DFT results

Within r2SCAN molecular dynamics, one impact of a neutral 25 eV Ar atom on bare amorphous Al2O3 (incident along the normal, aimed at a point 0.1 Å from the highest atom, which is O, on a line that passes 0.10 Å from O at the top and 1.49 Å from Al 0.5 Å below the top, slab at 0 K) (remark: not checked against measurements; one trajectory, not a mean; a learned potential made the glass) is found to have an exit angle of the scattered Ar from the surface normal of 39 deg and a lab-frame scattering angle of reflected Ar w.r.t. its incident direction of 141 deg.